Simulation summary

With r2SCAN+rVV10, we obtain for vacancy-compensated Mg-doped Hf0.75Zr0.25O2 (monoclinic, P21/c) with 6.25% Mg on cation sites and 3.12% vacancies on O sites (zero pressure, one Hf23Zr7Mg2O62 SQS) an average Bader charge of Mg of 1.77 e, an average Bader charge of Hf of 2.72 e, an average Bader charge of Zr of 2.68 e and an average Bader charge of O of -1.37 e.
With r2SCAN+rVV10, we obtain for Mg- and W-codoped o-HfO2 (Pca2₁), Mg at 6.25% and W at 6.25% of the cation sublattice (zero pressure, one Hf28Mg2W2O64 SQS) an average Bader charge of Mg of 1.78 e, an average Bader charge of Hf of 2.73 e, an average Bader charge of W of 3.14 e and an average Bader charge of O of -1.35 e.